First-principles data

gaseous AlCl(OH)⁻ (singlet, anion of: chloro(hydroxo)aluminium) was studied in ωB97X-D3(BJ), where its harmonic wavenumber of normal mode 1 of 6 in order of increasing frequency equals 206 1/cm, its harmonic wavenumber of normal mode 2 of 6 in order of increasing frequency equals 296 1/cm, its harmonic wavenumber of normal mode 3 of 6 in order of increasing frequency equals 442 1/cm, its harmonic wavenumber of normal mode 4 of 6 in order of increasing frequency equals 683 1/cm, its harmonic wavenumber of normal mode 5 of 6 in order of increasing frequency equals 735 1/cm and its harmonic wavenumber of normal mode 6 of 6 in order of increasing frequency equals 3877 1/cm.
Within HSE06 on r2SCAN geometries, an O atom (bonded to 3 In and 1 Zn at 2.10 to 2.43 Å) in underdense amorphous InGaZnO4 of density 4.75 g/cm³ (defect-free, quenched sample 3) (remark: such values missed their lab check; a learned potential made the glass) is found to have an oxygen-17 quadrupolar coupling C_Q of 3.15 MHz.
the gas-phase dissociation TeMe2 → TeMe + CH3 was studied in PBE0-D3(BJ)//ωB97X-D3(BJ) (remark: not checked against measurements), where its dissociation energy at 0 K equals 2.19 eV.
Within scalar-relativistic MP2, a neutral Ru atom interacting with a neutral I atom in vacuum (lowest electronic state found, relative to the separate atoms) (remark: not checked against measurements) is found to have an interaction energy at a separation of 0.35 Å of 8849.1 eV, an interaction energy at a separation of 0.4 Å of 6107.2 eV, an interaction energy at a separation of 0.45 Å of 4413.3 eV, an interaction energy at a separation of 0.5 Å of 3285.4 eV, an interaction energy at a separation of 0.6 Å of 1876.4 eV and an interaction energy at a separation of 0.7 Å of 1081.7 eV.
Within ωB97M-V/SMD//B3LYP-D4, the third transition state in the aqueous cleavage of the Si-N bond of Si(OH)3-NH2 (a cluster model of silicon nitride) by F⁻ (2 further explicit waters, etchant at 1 mol/L, associative path; at this point: H transfer) is found to have a WBI of the Si–N bond to the leaving group of 0.39, an intrinsic atomic orbital partial charge on the central silicon atom of 1.87 e and an intrinsic atomic orbital (IAO) charge of the departing nitrogen of -0.78 e.
a rocksalt MgO/CaO (001) superlattice (3 and 1 cation planes in turn, stress-free) was studied in r2SCAN+rVV10 (remark: not checked against measurements), where its energy relative to 0.75 rock-salt MgO + 0.25 rock-salt CaO equals 241.8 meV per formula unit.
The Si_N defect in beta-Si3N4 (on the N site with 3 Si neighbours at a mean 1.73 Å, net spin 1 μB at charge 0 and 0 μB at charge -1, in a metastable form at charge -1) was studied in r2SCAN + one-dimensional multiphonon theory with HSE06 coupling (remark: one charge is never the lowest (negative U); depends on where the coupling is taken; such values missed their lab check badly, and real capture can be far faster), where its electron capture cross section by direct multiphonon emission at room temperature for the defect in charge state 0 equals 2.8e-18 cm².
The band of the rock of SiH3 bonded to Si (2 modes per cell) at the reacting site after the step Si2H6(g) → Si2H5* + H* (at the two atoms of one dimer (bare Si and bare Ge)) on Si(001)-(2×1) surface terminated with hydrogen except at the reaction site (2.4 nm² cell) was studied in r2SCAN+rVV10 (remark: the product may have lower forms), where its intensity-weighted mean harmonic frequency equals 506 1/cm and its harmonic vibrational frequency upon H-to-D isotopic substitution equals 381 1/cm.
Within optB88-vdW//rev-vdW-DF2, the reaction Ru(acac)(CO)* → Ru(acac)* + CO* on Ru(10-15) (acac: acetylacetonate) (remark: the same calculation in rev-vdW-DF2 missed its lab check) is found to have a barrier height from the adsorbed reactant to the transition state of 0.14 eV.
The Cu_Hf defect in hafnon (HfSiO4) (in its lowest form at each charge) was studied in DFT (r2SCAN) (remark: not checked against measurements), where its relaxation volume at charge -3, Fermi level at the top of the valence band equals 9.3 Å3, its Ω_rel for q = -3 with EF at the conduction-band minimum equals -2.7 Å3, its dΔE_f/dε for (001) in-plane biaxial strain (positive in tension), q = -3, εF = 0 at the VBM equals -112 meV/% and its strain derivative of the defect formation energy under uniaxial tension along [100], charge state -3, Fermi level at the VBM equals -53 meV/%.
an atomic O adlayer on Si-terminated HfSi(210) (b < c < a) (1.07 nm² cell) was studied in harmonic free energies on optB88-vdW//rev-vdW-DF2 (remark: not checked against measurements; rough, and ignores reactions; a lower bound, as no denser layer was counted), where its equilibrium coverage at 200 °C and 10 Pa O2 equals 15.0 per nm², its equilibrium coverage at 300 °C and 10 Pa O2 equals 15.0 per nm² and its equilibrium coverage at 400 °C and 10 Pa O2 equals 15.0 per nm².
The C_O defect in α-Al2O3 (charge -1, 1 unpaired electron, no free-carrier scattering, 1e20 defects/cm³) was studied in r2SCAN + T-matrix and Boltzmann transport (remark: this method missed its lab check on dopants that give free carriers; the defect's scattering is probably a little low; leaves out scattering by the defect's spin or reorientation), where its average phonon-defect scattering rate at 2 THz equals 0.11 ns⁻¹, its average phonon-defect scattering rate at 3 THz equals 0.56 ns⁻¹, its average phonon-defect scattering rate at 4 THz equals 1.9 ns⁻¹, its average phonon-defect scattering rate at 6 THz equals 21 ns⁻¹, its average phonon-defect scattering rate at 8 THz equals 70 ns⁻¹ and its average phonon-defect scattering rate at 12 THz equals 95 ns⁻¹.
Cu diffusion along the Σ5 (310)[001] symmetric tilt grain boundary in fcc Au was studied in RPBE (remark: the same calculation in r2SCAN missed its lab check; may depend on the cell's width), where its [1-30] diffusion activation energy, migration plus any defect formation equals 0.74 eV, its activation energy in the easiest direction minus the bulk value equals -0.18 eV and its activation energy in the easiest direction minus the bulk value, plus the segregation energy equals -0.36 eV.
Al(C2H5)3 adsorbed on (110)-oriented, Al/Ni-terminated NiAl after prior adsorption of 5.3 C2H5 per nm² (0.94 nm² cell) was studied in optB88-vdW//rev-vdW-DF2 (remark: the same calculation in rev-vdW-DF2 missed its lab check on clean surfaces; the layer rearranges into a lower form than its reference; an adsorbed state may be short-lived), where its adsorption energy, with more negative values meaning stronger binding equals -0.88 eV.
Within r2SCAN+rVV10, monoclinic (P21/c) HfO2 with Al on 6.25% of the cation sites, Ce on 3.12% of the cation sites and compensating vacancies on 1.56% of the O sites (stress-free, one quasi-random Hf29Al2CeO63 cell) is found to have a monoclinic angle β of 99.1 ° and a cell volume per cation of 34.08 Å3.
The Zr_Al defect in Al3Zr in I4/mmm, no. 139 (site of multiplicity 4 and symmetry -4m2, D023 structure) was studied in r2SCAN + dilute-defect thermodynamics with r2SCAN vibrations (remark: not checked against measurements), where its lg cd at thermal equilibrium, 400 °C, stoichiometric material, cd per lattice site equals -14.6, its log10 of the equilibrium defect site fraction (per lattice site) at 400 °C, 0.2 at.% Al excess equals -26.1 and its log10 of the equilibrium defect site fraction (per lattice site) at 400 °C, 0.2 at.% Zr excess equals -5.2.